DFT results

compound & theory & distance to the nearest Rh atom (at the step's foot) [Å] & Bader charge (at the step's foot) [e] & magnitude of its Hirshfeld spin moment (at the step's foot) [μB] \\
\hline
Sn monomer at a close-packed step on Rh(100) & GGA-PBEsol & 2.70 & 0.54 & 0.00 \\